We ran MACE-MPA-0 (machine-learned potential) on O₄SnTi in P2₁/c (remark: doubtful: the cell and its end members may not have kept one structure) and found that its energy of mixing ΔE_mix (reference states: SnO₂ and TiO₂, both in space group Pa3̄) is 5.161 meV atom⁻¹.